InGaNAs (space group R3m), +1.2% biaxial strain in the (0001) plane; GGA-PBE; cell parameter a 3.758 Å; cell parameter along the c axis 19.65 Å; ρ 5.670 g/cm3; avg. NN distance rNN 2.275 Å; minimum distance from As to its nearest neighbors 2.519 Å; first-shell As bond distance (max.) 2.568 Å
Pt2Ge (space group P6_3/mmc, #194), at 3 GPa; GGA-PBEsol; cell parameter a 4.193 Å; cell parameter along the c axis 5.912 Å; ρ 17.07 g/cm3; avg. NN distance rNN 2.559 Å; minimum distance from Ge to its nearest neighbors 2.421 Å; first-shell Ge bond distance (max.) 2.421 Å